Rh4Bi3PS4 (space group No. 146) by DFT-LDA (remark: doubtful: it includes the strain energy of another functional's geometry) => ΔH_mix relative to RhBiS (P213) and RhPS (P213) 70.83 meV/atom